Calculated properties

According to r2SCAN, VBaSeS2 in Amm2, No. 38 has a Ba 5p orbital occupancy per atom of 6.0, a centroid of the occupied Ba 5p PDOS (EF = 0) of -13.09 eV, a V 3d orbital occupancy per atom of 3.7, a centroid of the occupied V 3d PDOS (EF = 0) of -2.39 eV, a Se 4p orbital occupancy per atom of 4.8 and a centroid of the occupied Se 4p PDOS (EF = 0) of -2.48 eV. At the r2SCAN level, Cu3S2Cl2 in P2/m shows a Cu 3d orbital occupancy per atom of 9.7, a centroid of the occupied Cu 3d PDOS (EF = 0) of -1.92 eV, a S 3p orbital occupancy per atom of 4.5, a centroid of the occupied S 3p PDOS (EF = 0) of -4.76 eV, a Cl 3p orbital occupancy per atom of 5.6 and a centroid of the occupied Cl 3p PDOS (EF = 0) of -4.21 eV.